Calculated properties

compound; symmetry; system; functional; remark; result
clean Ru(0001) surface; -; "surface Ru atom (bonded to 9 Ru, and to 2 C of the adsorbate; 0.1 Å above the adsorbate-free surface's top heavy atom) beside intact adsorbed CoCp2, coverage 0.99 per nm²"; r2SCAN on r2SCAN+rVV10 geometries; may be in another magnetic state; "Bader charge of Ru (ground state) 0.02 e; Bader charge of Ru (with the core hole, counting its charge) -0.24 e"
the first transition state in the aqueous cleavage of the Si-O bond of Si(OH)3-OSi(OH)3 (a cluster model of SiO2) by HF; -; "1 further explicit water, etchant at 1 mol/L, associative path; at this point: Si-F forms and H transfer"; B3LYP-D4/C-PCM; -; "Si-O distance (bond to the leaving group) 1.662 Å; magnitude of the imaginary frequency 211 cm-1; Si-F distance (forming bond) 2.073 Å; angle between the forming bond and the bond to the leaving group 83 degrees"
hexagonal wurtzite Al0.67Sc0.33N(0001) slab between the Ti-terminated (111) surfaces of two TiN electrodes shorted together; -; 8 cation planes thick, ordered alloy with zigzag chains of the rarer cation, rock-salt TiN strained to fit the film, single domain, with Al in place of the metal of the electrode's first plane at its top interface, at the bottom electrode; PBEsol on r2SCAN+rVV10 geometries; "the same calculation in r2SCAN+rVV10 missed its lab check; the electrode is strained by up to 5.6%; an interface reacted; includes any change in the interface's bonding"; change in the electron barrier on polarization switching (pointing away from the electrode minus toward it) -0.95 eV
an intermediate of the gas-phase protolysis Ti(N(CH3)2)2Cl2 + N2H4 → Ti(N(CH3)2)2(NH2NH)Cl + HCl; -; singlet, whose only reacting bonds are the old H-N and the new Ti-N; ωB97M-V//ωB97X-D3(BJ); not checked against measurements; enthalpy at 298 K relative to the separated reactants -3.0 kJ/mol
AlF3 adsorbed on Al/Ru-terminated RuAl(110); -; -; detailed balance with unit sticking on r2SCAN+rVV10//rev-vdW-DF2; "the same calculation in rev-vdW-DF2 missed its lab check on binding energies; the slab's lower magnetic state isn't used"; "log10 of the desorption rate constant in s⁻¹ (200 °C) -3.7; log10 of the desorption rate constant in s⁻¹ (300 °C) -0.2; log10 of the desorption rate constant in s⁻¹ (400 °C) 2.2"
4H-SiC; -; Hg substitutional on Si (HgSi), 4H polytype, charge 0, spin 1, on the hexagonal site of Si, about Cs symmetry, nucleus: Hg with 4 C at 2.12 to 2.21 Å, part of the defect, 2.21 Å from the atom with the most spin; HSE; -; "net spin on the atom (in its Voronoi cell) 0.208 electrons; net s spin on the atom (in its PAW sphere) -0.022 electrons; net p spin on the atom (in its PAW sphere) 0.145 electrons; net d spin on the atom (in its PAW sphere) 0.088 electrons"
MoP; P-6m2; Os migration by the vacancy mechanism, on Mo's site, paired with a vacancy of Mo; PBEsol on r2SCAN geometries; "the same calculation in r2SCAN missed its lab check; a structure wasn't relaxed in its final electronic state"; activation energy of diffusion at a fixed vacancy concentration 3.91 eV
a-La2Si2O7; -; reaction La-O + HCl → La-Cl + H-O of one molecule with one La-O bond, at one 2.43 Å bond picked for a low transition state, with the attacked La bonded to 9 O, and the leaving O to 1 Si and 2 La at angles of 103° and 110° to the bond; r2SCAN on r2SCAN+rVV10 geometries; "the same calculation in r2SCAN+rVV10 missed its lab check on reaction energies; a learned potential made the glass; other bonds change too; the search is unsure in glasses with a metal; the molecule falls apart with no barrier; the attacked bond doesn't fully break"; reaction energy (from the free gas and the empty glass, negative if favourable) -1.08 eV